{"compound": "the aqueous oxidation of the Si-Ge bond of Si(GeH3)(OH)2-GeH3 (a cluster model of SiGe) by H2O2 with F⁻", "system": "3 further explicit waters, etchant at 1 mol/L, its parts already together, multistep oxidation", "method": "ωB97M-V/SMD//B3LYP-D4", "remark": "this method missed its lab check; ωB97M-V's barriers for Ge and SiGe are far above those from measured etch rates", "gas-phase electronic contribution to ΔG‡ at 25 °C [kJ/mol]": 59.0, "implicit solvation contribution to the free energy barrier at 25 °C [kJ/mol]": 0.9, "ΔZPVE term in ΔG‡ (25 °C) [kJ/mol]": -7.5, "thermal enthalpy contribution to the Gibbs free energy of activation at 25 °C [kJ/mol]": 1.2, "entropy term (-TΔS) of the free energy barrier at 25 °C [kJ/mol]": -2.6}